{"compound": "ordered In0.5Al0.5P0.5Sb0.5", "space_group": "P-4m2", "method": "r2SCAN", "hole mass (harmonic mean over directions) [m_e]": 0.169, "shear modulus (Hill average) [GPa]": 32.98, "Young's modulus (Hill average) [GPa]": 83.98, "elastic constant C11 [GPa]": 113.7, "elastic constant C12 [GPa]": 25.68}
{"compound": "Ba2CoAl", "space_group": "R3m", "method": "SOGGA", "volume [Å³/atom]": 33.3}
{"compound": "NbPt4Se8Te2", "space_group": "P3m1", "system": "at 2 GPa", "method": "r2SCAN+D3(BJ)", "calculated band gap [eV]": 0.00}
{"compound": "Nb2CoCu", "space_group": "I4/mmm", "method": "r2SCAN", "lattice constant a [Å]": 3.822, "lattice constant c [Å]": 15.78, "density [g/cm³]": 8.886, "mean distance to the nearest neighbour [Å]": 2.572, "shortest distance from Nb to its first shell of neighbours [Å]": 2.498, "longest distance from Nb to its first shell of neighbours [Å]": 3.018}
{"compound": "SrIn", "space_group": "Pm-3m", "method": "HSE06", "bulk modulus [GPa]": 29}
{"compound": "MoPt3", "space_group": "R-3m", "method": "HSE06", "density of states within about 0.2 eV of the Fermi level [states/eV per atom]": 0.584, "mean Fermi velocity [10⁵ m/s]": 7.034, "shear modulus (Hill average) [GPa]": 77.61, "Young's modulus (Hill average) [GPa]": 213.1, "elastic constant C11 [GPa]": 414.2, "elastic constant C12 [GPa]": 288.3}
{"compound": "Mo3PtS7Te", "space_group": "Pm", "system": "-1.2% uniaxial strain along [100]", "method": "r2SCAN+D3(BJ)", "remark": "doubtful: the average over energy may be far from the value at the Fermi level itself, and can even change the other way", "density of states within about 0.4 eV of the Fermi level [states/eV per atom]": 0.135}
{"compound": "CrPt3", "space_group": "I4/mmm", "system": "spins parallel", "method": "PBEsol", "lattice constant a [Å]": 3.843, "lattice constant c [Å]": 7.752, "density [g/cm³]": 18.48, "mean distance to the nearest neighbour [Å]": 2.717}
{"compound": "AgCdHgBSe4", "space_group": "I-4", "system": "+3% uniaxial strain along [100], other dimensions held", "method": "HSE06", "calculated smallest direct gap [eV]": 0.799, "energy relative to the unstrained cell [meV/atom]": 5.155, "uniaxial stress, positive in tension [GPa]": 2.326}
{"compound": "Ru3Rh3Al2", "space_group": "Pmmm", "method": "MACE-MPA-0 (machine-learned potential)", "formation energy [eV/atom]": -0.23}
{"compound": "VRh7", "space_group": "P-6m2", "method": "HSE06", "density of states within about 0.2 eV of the Fermi level [states/eV per atom]": 0.668}
{"compound": "LiScPdNi", "space_group": "F-43m", "method": "HSE06", "calculated band gap [eV]": 0.00}